Calculated properties

compound & symmetry & system & theory & change in volume [%] \\
\hline
Ba2Au6SiGe & P4mm & at 8 GPa & r2SCAN meta-GGA & -8.623 \\
Ba$_{2}$CuSi$_{2}$O$_{7}$ & #113 & at 4 GPa & HSE06 hybrid DFT & -3.981 \\